First-principles data

Au migration by the vacancy mechanism in ScAl (space group Pm-3m) (on Sc's site, paired with a vacancy of Sc) was studied in r2SCAN, where its Bader charge of Au (at the transition state) equals -2.28 e, its magnetic moment of Au (at the transition state) equals 0 μB, its relaxation volume (at the transition state) equals -6.8 Å³, its shortest Au-Sc distance (at the transition state) equals 2.69 Å and its shortest Au-Al distance (at the transition state) equals 2.85 Å.

Au diffusion by exchange with a vacancy in Ti3SiC2 (titanium carbosilicide) (space group P6_3/mmc, No. 194) (on the Si sublattice, in a pair with one Si vacancy) was studied in r2SCAN, where its Bader charge of Au (at the transition state) equals -1.38 e, its magnetic moment of Au (at the transition state) equals 0 μB, its relaxation volume (at the transition state) equals 7.5 Å³, its shortest Au-Ti distance (at the transition state) equals 2.72 Å and its shortest Au-Si distance (at the transition state) equals 2.98 Å.

Within r2SCAN on r2SCAN+rVV10 geometries, a surface Au atom (bonded to 9 Au, and to Cl of the adsorbate; level with the adsorbate-free surface's top heavy atom; one of 3 alike) beside the adsorbed product of the step MoO2Cl2 → MoO2Cl* + Cl* on clean Au(111) (surface concentration Γ = 0.86 nm⁻²) (remark: the real surface's full reconstruction is left out; the product may have lower forms) is found to have a Bader charge of Au (ground state) of 0.08 e and a Bader charge of Au (with the core hole, counting its charge) of 0.41 e.

Within r2SCAN, Au on Al's site in Mo3Al (space group Pm-3n) is found to have a Bader charge of Au of -1.25 e, a magnetic moment of Au of 0 μB, a relaxation volume of 3.5 Å³ and a shortest Au-Mo distance of 2.80 Å.